tetragonal WCrNi14 (No. 123); r2SCAN + SOC; orbital moment μL of W for spins parallel to the c axis 0.003 μ_B; orbital moment μL of Cr for spins parallel to the c axis 0.009 μ_B; orbital moment of W for a-axis magnetisation -0.001 μ_B; orbital moment of Cr for a-axis magnetisation 0.013 μ_B
tetragonal MgIr2Si2 (No. 139), Mössbauer hyperfine parameters of 193Ir; DFT-r2SCAN; Ir quadrupole splitting -5.18 mm/s; main component Vzz of the EFG tensor at Ir -33.6 ×10²¹ V/m²; ηQ(Ir) 0.00
orthorhombic YAuGa (No. 44); DFT-r2SCAN; main component Vzz of the EFG tensor at Au 37.0 ×10²¹ V/m²; ηQ(Au) 0.09; abs(CQ) for Au 489 MHz; highest nuclear quadrupole resonance frequency of gold 245 MHz
Ir3Ge7-type Mo3Sb7; optB88-vdW; formation energy from the elements 0.0 eV atom⁻¹
La6OsCl11 (C2/m); r2SCAN+rVV10; formation energy from the elements -2.4 eV atom⁻¹
orthorhombic Mo2IrPt (No. 47), Mössbauer hyperfine parameters of 193Ir; DFT-r2SCAN; Ir quadrupole splitting 1.27 mm/s; main component Vzz of the EFG tensor at Ir 7.84 ×10²¹ V/m²; ηQ(Ir) 0.57
tetragonal CaIr4Si3 (No. 123); DFT-r2SCAN; abs(CQ) for Ir 144 MHz; highest nuclear quadrupole resonance frequency of iridium 72.2 MHz
tetragonal HfMnNi6 (No. 123); r2SCAN + SOC; orbital moment μL of Hf for spins parallel to the c axis -0.001 μ_B; orbital moment μL of Mn for spins parallel to the c axis 0.017 μ_B; orbital moment of Mn for a-axis magnetisation 0.016 μ_B
a-Ti33.33O66.67, Pd atom occupying a Ti site (PdTi), site-mean value, EF = 0 eV relative to the VBM, reservoirs fcc Pd and hexagonal ω-Ti; DFT-r2SCAN (remark: the same calculation in HSE06 failed its lab check; a learned potential made the glass); ΔHf of the defect, charge state -1 10.85 eV; ΔHf of the defect, charge state -2 12.38 eV; ΔHf of the defect, charge state -3 15.01 eV; ΔHf of the defect, charge state -4 17.89 eV
monoclinic Ba3Mg2Sb4 (No. 12), holes; r2SCAN + SOC (remark: The undoped crystal's own electrons and holes change the coefficient by 10 μV/K or more up to 10²⁰ per cm³ at 300 K, up to 10²⁰ at 600 K and up to 10²⁰ at 900 K, and the second set's often at heavier doping and lower temperature too. Those values, of which some even have their sign reversed, hang on the overlap, and on giving electrons and holes the same relaxation time. r2SCAN can close a real gap. HSE06 gives these bands no gap); 300 K Seebeck coefficient when doped to 1e+21 carriers per cubic centimeter 13 uV/K
Pnna BiNbO4(010) on R-3c Al6Ge5(10-11); r2SCAN+rVV10 with HSE06 band edges (remark: this method missed its lab check); conduction band discontinuity ΔEc (positive if higher in BiNbO4) 0.33 eV
Ba2P (Cmce); r2SCAN+rVV10; plasma frequency 0.88 eV; √⟨v_F²⟩ 2.52 ×10⁵ m/s; resistivity–mean free path product (ρλ) 188 ×10⁻¹⁶ Ω m²; plasma frequency along the direction where it is lowest 0.33 eV; max. plasma freq. 1.40 eV; resistivity scaling figure of merit ρλ for the best axis 83.4 ×10⁻¹⁶ Ω m²
tetragonal MgBeS2 (No. 122); DFT-r2SCAN; hole-polaron mass m_pol 1.5 m_0
monoclinic ordered Cs0.5Li1.5NpS3 (No. 12); r2SCAN+rVV10 shifted to the HSE06 gap; n(589 nm) at 19° from c 2.22; refractive index n at 25° from [100] (λ = 589 nm) 2.49; RI at 589 nm (along b) 2.75
Y2MoO3(SeO3)3 (P-1), Mo on Y's site, site 2i at 0.2 0.18 0.17, in the growth that favours it most; r2SCAN with HSE06 band edges; E_f(q = +1, EF = E_VBM) 0.54 eV
monoclinic BiSb3O9 (No. 11), W atom occupying a Sb lattice site (WSb), lattice site 2a (0 0 0), host decomposition products as atomic reservoirs; r2SCAN with HSE06 band edges (remark: further charges may be stable); E_f(q = +1, EF = E_VBM) -2.04 eV; E_f(q = 0, EF = E_VBM) 1.08 eV; E_f(q = -1, EF = E_VBM) 4.81 eV
Fm-3m ZrO2(111) on F-43m InSb(111)A; r2SCAN+rVV10; dipole-induced potential shift at the interface -0.48 eV
triclinic HgC3NH4Br2 (No. 2); r2SCAN+rVV10; main component Vzz of the EFG tensor at Hg -39.7 ×10²¹ V/m²; ηQ(Hg) 0.29
PtAuBi4 (P21/c), 197Au Mössbauer spectrum; r2SCAN+rVV10; Au quadrupole splitting -0.16 mm/s
Co(O2)F2 (P2/c); r2SCAN+U+rVV10; DOS effective mass md* of the conduction band 14 m_0; effective density of states in the conduction band at 300 K 1.3e+21 cm⁻³; exchange splitting between the conduction band minima of the two spin channels 0.01 eV
tetragonal YTiTaIr2 (No. 119); DFT-r2SCAN; formation energy relative to the convex hull 12 meV atom⁻¹
tetragonal ScMnCuSi2 (No. 119); r2SCAN + SOC; orbital moment μL of Mn for spins parallel to the c axis 0.010 μ_B; orbital moment of Mn for a-axis magnetisation 0.016 μ_B
Fddd TiSi2(001) on P-3m1 SrMg2Bi2(0001); r2SCAN+rVV10 with HSE06 band edges (remark: this method failed a lab check: a barrier's change between two metals on one substrate); barrier height ΦBp 0.03 eV
triclinic V3OF11 (No. 1); r2SCAN+U+rVV10; formation energy relative to the convex hull 13 meV atom⁻¹